DFT results

Task: estimate the rev-vdW-DF2 result for the reaction Al(C2H5)(EtCp)* → Al(C2H5)* + (EtCp)* on Al/Ni-terminated NiAl(110).
Answer: TS Al···C distance (bond cleavage) 3.29 Å, absolute value of the transition-state imaginary frequency, frozen slab 57 cm^-1, net atomic Bader charges summed over the adsorbate in the transition state 0.36 e and ZPE correction to E_a,fwd -0.02 eV

Q: What does rev-vdW-DF2 give for the dissociation step *Al(C2H5)2 → *Al(C2H5) + *C2H5 on the (110) facet of IrAl terminated by both Al and Ir?
A: The TS Al···C distance (bond cleavage) is 2.81 Å, the absolute value of the transition-state imaginary frequency, frozen slab is 41 cm^-1, the net atomic Bader charges summed over the adsorbate in the transition state is 0.91 e and the ZPE correction to E_a,fwd is -0.02 eV.

Q: What does rev-vdW-DF2 give for the reaction AlCpI2* → AlI2* + (Cp)* on Al-terminated θ-CuAl2(001)?
A: The TS Al···C distance (bond cleavage) is 2.85 Å, the absolute value of the transition-state imaginary frequency, frozen slab is 37 cm^-1, the net atomic Bader charges summed over the adsorbate in the transition state is -2.45 e and the ZPE correction to E_a,fwd is -0.06 eV.

Q: What does rev-vdW-DF2 give for the reaction Al(CH3CH(CH2)CH3)2(Cp)* → Al(CH3CH(CH2)CH3)(Cp)* + CH3CH(CH2)CH3* on Al-terminated γ-TiAl(110) (remark: the saddle has no imaginary mode on a rigid slab)?
A: The TS Al···C distance (bond cleavage) is 2.39 Å, the net atomic Bader charges summed over the adsorbate in the transition state is -0.97 e and the ZPE correction to E_a,fwd is -0.02 eV.

Task: estimate the rev-vdW-DF2 result for the Al–CH3 scission step Al[MeC(NMe)2](CH3)* → Al[MeC(NMe)2]* + CH3* on RhAl(110) (Al/Rh-terminated) (Me-amd: N,N'-dimethylacetamidinate).
Answer: TS Al···C distance (bond cleavage) 2.67 Å, absolute value of the transition-state imaginary frequency, frozen slab 149 cm^-1, net atomic Bader charges summed over the adsorbate in the transition state 0.39 e and ZPE correction to E_a,fwd -0.05 eV

Q: What does rev-vdW-DF2 give for the reaction Al(acac)(CH3)* → Al(acac)* + CH3* on Al/Sc-terminated Al3Sc(111) (acac: acetylacetonate)?
A: The TS Al···C distance (bond cleavage) is 2.36 Å, the absolute value of the transition-state imaginary frequency, frozen slab is 150 cm^-1, the net atomic Bader charges summed over the adsorbate in the transition state is -0.95 e and the ZPE correction to E_a,fwd is 0.00 eV.

Q: What does rev-vdW-DF2 give for the reaction Al(CH3)* → Al* + CH3* on Al-terminated RuAl(100)?
A: The TS Al···C distance (bond cleavage) is 2.97 Å, the absolute value of the transition-state imaginary frequency, frozen slab is 45 cm^-1, the net atomic Bader charges summed over the adsorbate in the transition state is -0.83 e and the ZPE correction to E_a,fwd is -0.01 eV.

Q: What does rev-vdW-DF2 give for the reaction AlCpI* → AlI* + (Cp)* on Al/Co-terminated CoAl(110) (remark: the program warned about an electronic state)?
A: The TS Al···C distance (bond cleavage) is 3.14 Å, the absolute value of the transition-state imaginary frequency, frozen slab is 108 cm^-1, the net atomic Bader charges summed over the adsorbate in the transition state is -0.21 e and the ZPE correction to E_a,fwd is -0.02 eV.